When NbW3Rh4Ni8 [I4/mmm] is calculated with MACE-MPA-0 (machine-learned potential), the formation energy is -0.13 eV per atom.